First-principles data

Q: What does PBEsol give for an added Sb atom in cubic CoSi2 (Fm-3m, No. 225) (on a Si site, having kicked out the Si atom) (remark: not checked against measurements; a lower pair with a displaced host atom isn't counted; probably only metastable against splitting into two defects)?
A: The formation energy relative to the most stable Sb site in the extreme Co-rich limit, where a native defect has zero formation energy is 1.75 eV, the formation energy relative to the most stable Sb site in the extreme Si-rich limit, where a native defect has zero formation energy is 1.32 eV and the formation energy above that of the most favorable Sb site, for chemical potentials at the middle of their allowed range is 1.53 eV.